{"compound": "SiO2/Si(110) interface", "system": "added As atom (bonded to 2 O at 1.77 Å and 1 Si at 2.45 Å; 1.5 Å into the amorphous SiO2 from the interface) at a Si dangling bond (backed by two O and one Si) with As in place of the Si (charge 0; 1.5 Å into the amorphous SiO2 from the interface) in a stack", "method": "PBEsol ΔSCF on HSE06 geometries", "remark": "atoms' shifts narrowly missed their lab check; one small model of the interface", "difference of the As 3d binding energy from that of gaseous AsH3 (the solid's counted from the valence band maximum of Si, and the gas's from the vacuum level) [eV]": -6.01}